- H-covered Si(001)-2×1 with rebonded SB steps, reaction SiHCl3(g) + H* → SiHCl2* + HCl(g) (exchange with a surface group; the two bonds swap partners) at a surface Si atom that is rebonded to a step, 4.73 nm² cell: rev-vdW-DF2//r2SCAN+rVV10 (remark: not checked against measurements) activation barrier (from the adsorbed state) 1.72 eV, transition-state energy (relative to the separated reactants) 1.40 eV, reverse barrier (from the adsorbed products) 1.14 eV, overall barrier (largest rise from any state to a later one, desorption included) 1.72 eV